Interstitial N in wurtzite AlN [P63mc] (charge -1, atom: Al with 5 N at 1.86 to 2.00 Å, 2.0 Å from the defect) was studied in r2SCAN meta-GGA, where its ground-state q_Bader(Al) equals 2.42 e and its Bader charge difference Δq of Al (defective minus pristine crystal) equals 0.02 e.

A surface Al atom (bonded to 6 Ni and 3 Al, and to Cl and W of the adsorbate; 0.1 Å above the adsorbate-free surface's top heavy atom) beside reacted WCl6 (split into Cl4W (on Al and Ni) and 2 × Cl (on Al and Ni)) on bare NiAl (110) substrate (1.08 nm⁻² coverage) was studied in r2SCAN on r2SCAN+rVV10 geometries (remark: other products may be lower), where its ground-state partial charge on Al from Bader analysis equals 1.75 e and its net Bader charge of the core-ionized aluminum atom, core-hole charge included equals 0.25 e.

A C_O-C_O pair in alpha-aluminum(III) oxide [R-3c] (charge state -2) was studied in r2SCAN meta-GGA, where its Bader charge on a single Al atom at 1.6 Å from the defect centre equals 2.43 e, its Bader charge on a single Al atom at 2.2 Å from the defect centre equals 2.47 e, its average Bader charge of 2 Al atoms 2.3 Å from the defect center equals 2.46 e, its Bader charge on a single Al atom at 2.4 Å from the defect centre equals 2.45 e, its Bader charge on a single O atom at 2.5 Å from the defect centre equals -1.67 e and its average Bader charge of 3 O atoms 2.6 Å from the defect center equals -1.69 e.

An added Al atom (bonded to 4 O at 1.80 to 1.85 Å; 3.1 Å into the orthorhombic Hf0.5Zr0.5O2 from the electrode's outer plane that the polarization points towards) at Al on Zr's site (3.1 Å into the orthorhombic Hf0.5Zr0.5O2 from the electrode's outer plane that the polarization points towards) in a stack of metal–insulator–metal stack of o-Hf0.5Zr0.5O2 and two W(001) contacts, enriched in oxygen by 6.0 atoms per nm² was studied in r2SCAN meta-GGA (remark: one small model of the interface; the stack has a lower, rebuilt form), where its Bader partial charge q of aluminum (ground state) equals 2.58 e and its change in the atom's electron count on creating its core hole, for bands within about 1 eV of the Fermi level equals 0.01.

Al interstitial in a-Y2Si2O7 (charge state +3, averaged over cells) was studied in r2SCAN meta-GGA (remark: a learned potential made the glass), where its Q_Bader(Al) at the initial minimum of the migration path equals 2.59 e, its M_tot (initial state of migration) equals 0 Bohr magnetons, its d_NN(Al) in the initial state of migration equals 1.80 Å and its distortion energy of the amorphous matrix in the initial state of migration equals 6.72 eV.

Within r2SCAN on r2SCAN+rVV10 geometries, a surface Al atom (bonded to 6 Ru and 4 Al, and to Cl of the adsorbate; level with the adsorbate-free surface's top heavy atom) beside reacted BCl3 (split into BCl2 (on Ru) and Cl (on Al and Ru)) on bare RuAl(110) (coverage 1.00 per nm²) (remark: other products may be lower) is found to have a ground-state partial charge on Al from Bader analysis of 1.99 e and a net Bader charge of the core-ionized aluminum atom, core-hole charge included of 0.65 e.

An Al atom (bonded to 4 O at 1.69 to 1.81 Å; 5.4 Å into the amorphous Al2O3 from the electrode's outer plane) in a stack of amorphous Al2O3 between W(110) electrodes with 6.2 more O per nm² was studied in r2SCAN meta-GGA (remark: one small model of the interface; the stack has a lower, rebuilt form), where its Bader partial charge q of aluminum (ground state) equals 2.57 e and its change in the atom's electron count on creating its core hole, for bands within about 1 eV of the Fermi level equals 0.01.

An Al atom (bonded to 3 O, and to O of the surface) of intact adsorbed Al(OiPr)3 on α-cristobalite SiO2(101) with 4.9 Q³ silanols/nm² (0.61 nm⁻² coverage) was studied in r2SCAN on r2SCAN+rVV10 geometries, where its ground-state partial charge on Al from Bader analysis equals 2.48 e, its net Bader charge of the core-ionized aluminum atom, core-hole charge included equals 2.94 e and its gain in QTAIM electron population of the adsorbate due to the core hole (exaggerates the charge transfer) equals 0.14.